{"formula": "ZrHfO4", "sg": "Pc, monoclinic", "case": "Y–W complex (YZr–WHf), polar orthorhombic phase, Hf and Zr in alternate (001) planes, charge -1, spin 1, about C1 symmetry, nucleus: W with 7 O at 1.96 to 2.28 Å, part of the defect and with the most spin", "xc": "DD-PBE0 on HSE06 geometries", "remark": "transition-metal guests' couplings missed their lab check; much of the isotropic part may be the PAW potential's error; the PAW potential made test molecules' isotropic parts too large; the orbital term is left out, and may be large; the isotropic part lacks core polarization", "tungsten-183 isotropic HFCC [MHz]": -192}
{"formula": "InGaZnO4", "sg": "P2/m", "case": "W on In's site, Ga and Zn ordered in rows, charge +2, spin 1/2, on the In site with 6 O at a mean 2.19 Å, about Ci symmetry, nucleus: W with 6 O at 1.92 to 2.04 Å, part of the defect and with the most spin", "xc": "HSE06 hybrid DFT", "remark": "transition-metal guests' couplings missed their lab check; sensitive to the k-mesh; much of the isotropic part may be the PAW potential's error; the PAW potential made test molecules' isotropic parts too large; the orbital term is left out, and may be large; the isotropic part lacks core polarization; in a test radical the isotropic part was over 25% off the all-electron value", "tungsten-183 isotropic HFCC [MHz]": -94.0}
{"formula": "baddeleyite-type HfO2", "case": "W–Ca complex (WHf–CaHf), charge +1, spin 1/2, about C1 symmetry, nucleus: W with 7 O at 1.81 to 2.30 Å, part of the defect, 3.76 Å from the atom with the most spin", "xc": "PBEsol on HSE06 geometries", "remark": "transition-metal guests' couplings missed their lab check; this charge is never the stable one; the PAW potential made test molecules' isotropic parts too large; the isotropic part lacks core polarization", "tungsten-183 isotropic HFCC [MHz]": -1.18}